When Sc3Pt2Ga3 (space group P-62m) is calculated with LDA (remark: doubtful: it includes the strain energy of another functional's geometry), the E_form is -0.9 eV/atom. We ran PBEsol+SOC on Np2Pd2In (space group P4/mbm) (remark: not the ground state) and found that its total magnetic moment per atom is 1.4 μB per atom. When B4AsP3 (space group P-43m) is calculated with MGGAC, the m_e* is 0.31 m₀. When Ti replacing Ta (Ti_Ta) in Ni9TaSb2 (space group P4/mmm) (site fraction 1/4) is calculated with r²SCAN, the cell parameter a is 3.669 Å, the c-axis lattice parameter is 11.01 Å, the average nearest-neighbor distance at the 12-coordinate dopant site is 2.548 Å and the change in cell volume per atom is -0.479 %. We ran r²SCAN on PtRuMoW (space group Pmmm) and found that its density of states within about 0.4 eV of the Fermi energy is 0.566 states/eV per atom. When the MoTi2Ge6(001) surface (space group C222) (film thickness 6.7 Å) is calculated with r²SCAN, the surface energy is 1.6 J/m^2. When the Al5NiCo2(100) surface (space group I4mm) (film thickness 5.9 Å) is calculated with HSE12, the work function Φ is 4.6 eV. When RhWV2 (space group P4/mmm) is calculated with vdW-DF2, the density of states within about 0.2 eV of the Fermi energy is 1.128 states/eV per atom.